{"compound": "CaCuScSe₃", "space_group": "P2₁/m, no. 11", "method": "r2SCAN meta-GGA", "static dielectric constant": 17}